* hexagonal Eu7H12Cl2 (P-6): HSE06 theoretical Eg^dir 2.33 eV
* tetragonal Ni9CoMn2 (P4/mmm): r²SCAN m(Mn) 3.57 μ_B, m(Co) 2.17 μ_B
* tetragonal GaN5O14 (I-4): r²SCAN+rVV10 electron effective mass along [001] 41 m_0
* CaSc2Se4 (P2/m): r²SCAN+rVV10 splitting of the top two valence bands 0.03 eV
* triclinic MgCd2P2O8 (P-1): r²SCAN E_above_hull 32 meV per atom, cohesive energy (E_coh) 4.85 eV atom⁻¹, ρ 4.48 g cm⁻³
* rhombohedral Sc3Li3GeS8 (R-3m): r²SCAN+SOC r2SCAN+SOC band gap 0.40 eV
* Ca3Zn6Ga5 (Pmmn): r²SCAN formation energy from the elements -0.38 eV atom⁻¹
* monoclinic MnTlRbBr4 (P2_1/m): r²SCAN+U+rVV10 m*_DOS (electrons) 0.86 m_0, conduction band effective density of states Nc at room temperature 2e+19 cm⁻³, E(next same-spin CB) − E(lowest CB) 0.18 eV, mh* 10 m_0, hole DOS effective mass 12 m_0, NV (300 K) 1.1e+21 cm⁻³
* orthorhombic AlCaB3O7 (Cmme): r²SCAN ⟨V_Bader⟩(Ca) 12.0 Å^3, ⟨V_Bader⟩(Al) 3.2 Å^3, ⟨V_Bader⟩(B) 1.2 Å^3, ⟨V_Bader⟩(O) 11.9 Å^3
* monoclinic CoMg3Y (P2_1/m): r²SCAN ρλ along the worst axis 37.0 ×10⁻¹⁶ Ω m²
* tetragonal Mn3Cr (P4/mmm): r²SCAN shortest Cr–Mn bond length 2.67 angstrom, shortest Mn–Mn distance 2.67 angstrom
* LaCu2Ag2 (I4/mmm): r²SCAN Drude plasma frequency 4.63 eV, rms band velocity at the Fermi level 6.05 ×10⁵ m/s, ρ0λ product 14.8 ×10⁻¹⁶ Ω m², minimum plasma energy ħω_p 4.43 eV, highest plasma frequency ωp in any direction 5.01 eV, ρλ along the most favorable axis 12.5 ×10⁻¹⁶ Ω m²
* trigonal CsPuAs2O8 (P-3): r²SCAN total magnetic moment per atom 0.25 μB/atom
* BaHo2NiO5 (Immm): r²SCAN+U (remark: 4f levels left out; 4f moments left out) dE_g/dP -28.4 meV/GPa, theoretical V(dE_g/dV) 4.24 eV, theoretical logarithmic volume derivative of the minimum direct bandgap 3.26 eV, d ln μ/d ln V of the magnetic moment μ 0.04, B 150 GPa
* orthorhombic FeSeO4 (Pmn2_1): HSE06 magnitude of the largest Fe magnetic moment within atomic spheres 3.47 μ_B
* tetragonal Sn2InI5 (I4/mcm): r²SCAN+rVV10 5p orbital population per I atom (occupied states) 5.2, occupied I 5p band centre relative to the VBM -1.83 eV